Calculated properties

According to LDA, Sn2PbSi5 [Cm, No. 8] has a bulk modulus of 69 GPa.
According to PBEsol, magnesium metagermanate [C2/m, No. 12] has a bulk modulus of 127 GPa. Measurements on MgGeO3 (ilmenite, R-3) find a bulk modulus of 195 GPa (diamond-anvil powder XRD).